Computed values

Q: What does r2SCAN+D4 give for ordered Zn0.5Hg0.5Se0.5S0.25Te0.25 (Pm) (remark: doubtful: the gap is so narrow that the bands may be inverted)?
A: The mean electron effective mass is 0.05 electron masses.

Task: estimate the PBEsol+SOC result for Li2CaSnTe2Se2 (Fmm2) (remark: doubtful).
Answer: mean electron effective mass 0.45 electron masses

Q: What does PBEsol give for LiHfIrSi (F-43m)?
A: The mean electron effective mass is 0.48 electron masses.

Task: estimate the PBEsol result for Sr2LaTaSe6 (R-3) (remark: doubtful).
Answer: mean electron effective mass 0.38 electron masses

Q: What does PBEsol+D3(BJ) give for B4PAsSb2 (Pmm2) (remark: doubtful: the gap is so narrow that the bands may be inverted)?
A: The mean electron effective mass is 0.33 electron masses.

Task: estimate the r2SCAN result for SrRhO6I (P312).
Answer: mean electron effective mass 0.95 electron masses

Q: What does rSCAN give for ordered ZnHf0.5Ti0.5N2 (P2/m)?
A: The mean electron effective mass is 0.73 electron masses.

Task: estimate the PBEsol result for ordered Mg0.25Cd0.75Se0.25S0.75 (R3m).
Answer: mean electron effective mass 0.14 electron masses

Q: What does TASK give for CaPb2Br5Cl (Cm)?
A: The mean electron effective mass is 0.72 electron masses.

Q: What does r2SCAN+rVV10 give for BeAl2Se4 (I-4)?
A: The mean electron effective mass is 0.37 electron masses.

Task: estimate the PBEsol result for ordered BeZn0.5Hg0.5Se2 (I-4).
Answer: mean electron effective mass 0.16 electron masses

Q: What does OFR2 give for Ca2CdO3 (Immm)?
A: The mean electron effective mass is 0.34 electron masses.

Q: What does PBEsol give for BaSr2O3 (P-3m1)?
A: The mean electron effective mass is 0.52 electron masses.

Task: estimate the r2SCAN-L result for MgCdZnO3 (P3m1).
Answer: mean electron effective mass 0.20 electron masses

Q: What does HSE06 give for ZnSnPAs (R3m)?
A: The mean electron effective mass is 0.07 electron masses.

Task: estimate the optB88-vdW result for RhClI2 (C2/m).
Answer: mean electron effective mass 1.09 electron masses

Task: estimate the r2SCAN+D3(BJ)-ATM result for K3TlF4 (Pm-3m).
Answer: mean electron effective mass 0.69 electron masses

Task: estimate the r2SCAN+D3(BJ) result for AlPSiS (P3m1).
Answer: mean electron effective mass 0.52 electron masses

Task: estimate the PBEsol result for lead orthosilicate (Pb2SiO4) (I4/mmm).
Answer: mean electron effective mass 0.32 electron masses

Task: estimate the HSE06 result for TlIn4I5 (Immm) (remark: doubtful).
Answer: mean electron effective mass 0.29 electron masses

Q: What does BEEF-vdW give for CaAl2Te4 (I422)?
A: The mean electron effective mass is 0.30 electron masses.

Task: estimate the PBEsol result for MgHg2Se3 (Cmc21) (remark: doubtful: the gap is so narrow that the bands may be inverted).
Answer: mean electron effective mass 0.03 electron masses

Task: estimate the r2SCAN+D4 result for Bi3SbIn4O12 (Pm).
Answer: mean electron effective mass 0.66 electron masses

Q: What does AM05 give for ordered Cd0.5Zn0.5S0.25Te0.75 (P3m1) (remark: doubtful: the gap is so narrow that the bands may be inverted)?
A: The mean electron effective mass is 0.09 electron masses.

Q: What does r2SCAN+rVV10 give for H2Sn2SOI2 (Cm)?
A: The mean electron effective mass is 0.42 electron masses.

Task: estimate the mBEEF result for InGaAlAs3 (Cm).
Answer: mean electron effective mass 0.07 electron masses

Q: What does r2SCAN give for LaCuO2 (P63/mmc)?
A: The mean electron effective mass is 0.85 electron masses.

Task: estimate the r2SCAN-L result for RbMgSbI6 (P312).
Answer: mean electron effective mass 1.34 electron masses

Task: estimate the r2SCAN result for Cs2CaS2 (Ibam).
Answer: mean electron effective mass 0.36 electron masses

Q: What does PBEsol give for Ca2Zn3Se5 (R3m)?
A: The mean electron effective mass is 0.14 electron masses.

Task: estimate the GLLB-SC result for Zn2Cd2SeS3 (P1).
Answer: mean electron effective mass 0.15 electron masses

Q: What does GLLB-SC give for ordered Cd0.5Hg0.25Zn0.25Se0.5S0.5 (Pmm2)?
A: The mean electron effective mass is 0.10 electron masses.